Simulation summary

Zr<sub>3</sub>CP in Cmcm, (100) face, film thickness 3.4 Å by vdW-DF3-opt2 (remark: doubtful: it includes the strain energy of another functional's geometry) → surface formation energy 2.3 J/m2